Crystal & Case & Method & Remark & Total electron-impact ionization cross section at 8 eV [Å²] & Total electron-impact ionization cross section at 10 eV [Å²] & Total electron-impact ionization cross section at 12 eV [Å²] & Total electron-impact ionization cross section at 15 eV [Å²] & Total electron-impact ionization cross section at 20 eV [Å²] & Total electron-impact ionization cross section at 30 eV [Å²] \\
\hline
gaseous Ni(CO)2 & name: dicarbonylnickel & binary-encounter-Bethe (BEB) theory on Hartree-Fock orbitals with an ωB97M-V threshold & not checked against measurements; its ionization threshold is unsure; Hartree-Fock's electronic state may differ from DFT's & 0.0189 & 0.162 & 0.446 & 0.963 & 2.06 & 4.52 \\
gaseous Sn(OH) & name: hydroxotin & binary-encounter-Bethe (BEB) theory on Hartree-Fock orbitals with an ωB97M-V threshold & not checked against measurements & 0.341 & 0.900 & 1.44 & 2.35 & 3.71 & 5.29 \\
gaseous RhCp(C2H4) & name: (cyclopentadienyl)(ethylene)rhodium & binary-encounter-Bethe (BEB) theory on Hartree-Fock orbitals with an ωB97M-V threshold & not checked against measurements; Hartree-Fock's electronic state may differ from DFT's & 0.277 & 0.888 & 2.06 & 4.28 & 8.69 & 15.2 \\
gaseous CI3 & name: triiodomethyl radical & binary-encounter-Bethe (BEB) theory on Hartree-Fock orbitals with an ωB97M-V threshold & not checked against measurements & 0.0718 & 0.430 & 2.05 & 5.13 & 9.46 & 14.2 \\
gaseous Si(NMe2) & name: (dimethylamido)silicon & binary-encounter-Bethe (BEB) theory on Hartree-Fock orbitals with an ωB97M-V threshold & not checked against measurements & 0.560 & 1.14 & 1.99 & 3.24 & 5.63 & 8.94 \\
gaseous LuMe2 & name: dimethyllutetium & binary-encounter-Bethe (BEB) theory on Hartree-Fock orbitals with an ωB97M-V threshold & not checked against measurements; Hartree-Fock's electronic state may differ from DFT's & 0.599 & 1.15 & 1.97 & 3.32 & 5.83 & 8.74 \\
gaseous Nb(OEt)3 & name: triethoxoniobium & binary-encounter-Bethe (BEB) theory on Hartree-Fock orbitals with an ωB97M-V threshold & not checked against measurements; Hartree-Fock's electronic state may differ from DFT's & 1.02 & 1.79 & 2.43 & 4.42 & 9.38 & 17.2 \\
gaseous Au(C2H4) & name: (ethylene)gold & binary-encounter-Bethe (BEB) theory on Hartree-Fock orbitals with an ωB97M-V threshold & not checked against measurements; Hartree-Fock's electronic state may differ from DFT's & 0.278 & 0.747 & 1.26 & 2.65 & 5.00 & 8.30 \\
gaseous Rh(EtCp)(CO) & name: carbonyl(ethylcyclopentadienyl)rhodium & binary-encounter-Bethe (BEB) theory on Hartree-Fock orbitals with an ωB97M-V threshold & not checked against measurements; Hartree-Fock's electronic state may differ from DFT's; a ground state's spin is unsure & 0.332 & 0.988 & 2.01 & 4.10 & 8.70 & 16.0 \\
gaseous ZrOCl & name: chlorooxozirconium & binary-encounter-Bethe (BEB) theory on Hartree-Fock orbitals with an ωB97M-V threshold & not checked against measurements; Hartree-Fock's electronic state may differ from DFT's & 0.158 & 0.560 & 0.893 & 2.11 & 4.28 & 6.82 \\
gaseous TaOI & name: iodooxotantalum & binary-encounter-Bethe (BEB) theory on Hartree-Fock orbitals with an ωB97M-V threshold & not checked against measurements; Hartree-Fock's electronic state may differ from DFT's; a ground state's spin is unsure & 0.0138 & 0.351 & 1.17 & 3.06 & 5.85 & 8.94 \\
gaseous IrCp(CO)(PMe3) & name: carbonyl(cyclopentadienyl)(trimethylphosphine)iridium & binary-encounter-Bethe (BEB) theory on Hartree-Fock orbitals with an ωB97M-V threshold & not checked against measurements; Hartree-Fock's electronic state may differ from DFT's & 0.453 & 1.34 & 2.85 & 5.57 & 11.9 & 21.6 \\
gaseous C5Me5H & name: pentamethylcyclopentadiene & binary-encounter-Bethe (BEB) theory on Hartree-Fock orbitals with an ωB97M-V threshold & not checked against measurements & 0.215 & 0.797 & 1.53 & 3.30 & 8.50 & 16.3 \\
gaseous HfF3(NH3) & name: amminetrifluorohafnium & binary-encounter-Bethe (BEB) theory on Hartree-Fock orbitals with an ωB97M-V threshold & not checked against measurements; Hartree-Fock's electronic state may differ from DFT's & 0.198 & 0.559 & 0.857 & 1.19 & 2.42 & 5.19 \\
gaseous SrI & name: strontium monoiodide & binary-encounter-Bethe (BEB) theory on Hartree-Fock orbitals with an ωB97M-V threshold & not checked against measurements & 1.89 & 3.26 & 5.34 & 7.71 & 10.0 & 11.8 \\
gaseous Hf(NMe2)(OMe) & name: (dimethylamido)(methoxo)hafnium & binary-encounter-Bethe (BEB) theory on Hartree-Fock orbitals with an ωB97M-V threshold & not checked against measurements; Hartree-Fock's electronic state may differ from DFT's & 0.994 & 2.11 & 3.19 & 4.95 & 8.25 & 13.0 \\
gaseous CrCp & name: (cyclopentadienyl)chromium & binary-encounter-Bethe (BEB) theory on Hartree-Fock orbitals with an ωB97M-V threshold & not checked against measurements; Hartree-Fock's electronic state may differ from DFT's & 0.560 & 1.52 & 2.66 & 4.08 & 6.80 & 10.7 \\
gaseous RuCp & name: (cyclopentadienyl)ruthenium & binary-encounter-Bethe (BEB) theory on Hartree-Fock orbitals with an ωB97M-V threshold & not checked against measurements; Hartree-Fock's electronic state may differ from DFT's & 0.465 & 1.31 & 2.67 & 4.72 & 8.29 & 13.2 \\
gaseous B(OMe)2 & name: dimethoxoboron & binary-encounter-Bethe (BEB) theory on Hartree-Fock orbitals with an ωB97M-V threshold & not checked against measurements & 0.0272 & 0.262 & 0.475 & 1.09 & 2.81 & 6.01 \\
gaseous W(NtBu)(NMe2)2 & name: (tert-butylimido)bis(dimethylamido)tungsten & binary-encounter-Bethe (BEB) theory on Hartree-Fock orbitals with an ωB97M-V threshold & not checked against measurements; Hartree-Fock's electronic state may differ from DFT's & 1.05 & 1.97 & 3.49 & 6.33 & 13.3 & 23.6 \\
gaseous Ta(NtBu)H & name: (tert-butylimido)hydridotantalum & binary-encounter-Bethe (BEB) theory on Hartree-Fock orbitals with an ωB97M-V threshold & not checked against measurements; Hartree-Fock's electronic state may differ from DFT's; a ground state's spin is unsure; spin-contaminated; lacks the spin-orbit correction & 0.553 & 1.34 & 2.34 & 4.47 & 8.68 & 14.3 \\
gaseous Ni(CO)2(NCMe) & name: (acetonitrile)dicarbonylnickel & binary-encounter-Bethe (BEB) theory on Hartree-Fock orbitals with an ωB97M-V threshold & not checked against measurements; its ionization threshold is unsure; Hartree-Fock's electronic state may differ from DFT's & 0.132 & 0.359 & 0.724 & 1.39 & 3.48 & 7.84 \\
gaseous Ru(iPrCp)2 & name: bis(isopropylcyclopentadienyl)ruthenium & binary-encounter-Bethe (BEB) theory on Hartree-Fock orbitals with an ωB97M-V threshold & not checked against measurements; Hartree-Fock's electronic state may differ from DFT's & 0.587 & 2.00 & 4.04 & 7.98 & 16.9 & 30.1 \\
gaseous Ca(allyl)2 & name: bis(allyl)calcium & binary-encounter-Bethe (BEB) theory on Hartree-Fock orbitals with an ωB97M-V threshold & not checked against measurements & 0.413 & 1.67 & 2.78 & 4.90 & 8.83 & 14.3 \\
gaseous GaMe(NEt2) & name: (diethylamido)(methyl)gallium & binary-encounter-Bethe (BEB) theory on Hartree-Fock orbitals with an ωB97M-V threshold & not checked against measurements & 0.160 & 0.630 & 1.29 & 2.82 & 6.94 & 12.9 \\
gaseous MoMe(CO)2 & name: dicarbonyl(methyl)molybdenum & binary-encounter-Bethe (BEB) theory on Hartree-Fock orbitals with an ωB97M-V threshold & not checked against measurements; Hartree-Fock's electronic state may differ from DFT's & 0.131 & 0.728 & 1.64 & 2.98 & 5.72 & 9.94 \\
gaseous Zr(MeCp)2(OMe) & name: methoxobis(methylcyclopentadienyl)zirconium & binary-encounter-Bethe (BEB) theory on Hartree-Fock orbitals with an ωB97M-V threshold & not checked against measurements; Hartree-Fock's electronic state may differ from DFT's & 0.676 & 2.00 & 3.90 & 7.06 & 14.2 & 25.0 \\
gaseous AlH(vinyl) & name: hydrido(vinyl)aluminium & binary-encounter-Bethe (BEB) theory on Hartree-Fock orbitals with an ωB97M-V threshold & not checked against measurements & 0.164 & 0.631 & 1.33 & 2.63 & 4.69 & 7.27 \\
gaseous RhCp(C2H4)2 & name: (cyclopentadienyl)bis(ethylene)rhodium & binary-encounter-Bethe (BEB) theory on Hartree-Fock orbitals with an ωB97M-V threshold & not checked against measurements; Hartree-Fock's electronic state may differ from DFT's & 0.151 & 0.803 & 2.08 & 4.69 & 10.1 & 18.3 \\
gaseous C5Me5 & name: pentamethylcyclopentadienyl radical & binary-encounter-Bethe (BEB) theory on Hartree-Fock orbitals with an ωB97M-V threshold & not checked against measurements & 0.166 & 0.861 & 1.58 & 3.25 & 8.32 & 16.0 \\
gaseous Pt(MeCp) & name: (methylcyclopentadienyl)platinum & binary-encounter-Bethe (BEB) theory on Hartree-Fock orbitals with an ωB97M-V threshold & not checked against measurements; Hartree-Fock's electronic state may differ from DFT's & 0.150 & 0.858 & 2.25 & 4.61 & 8.97 & 15.1 \\
gaseous CuCp(PH3) & name: (cyclopentadienyl)(phosphine)copper & binary-encounter-Bethe (BEB) theory on Hartree-Fock orbitals with an ωB97M-V threshold & not checked against measurements; Hartree-Fock's electronic state may differ from DFT's & 0.264 & 1.19 & 2.03 & 3.42 & 6.44 & 11.2 \\